Formula & Case & Theory & Remark & BE(Xe 3d5/2) relative to E$_{vac}$ of the surface prior to adsorption (single-line experimental calibration) [eV] \\
\hline
Cl-terminated Si(111) (one Cl per top-layer Si atom) & Xe atom (no bond to the surface) of reacted XeF2 (split into Xe (with no bond to the surface) and 2 × F (on Si)), areal coverage of 0.87 per square nanometer & r2SCAN ΔSCF on r2SCAN+rVV10 geometries & its lab check passed, but had no case like this; other products may be lower & 675.11 \\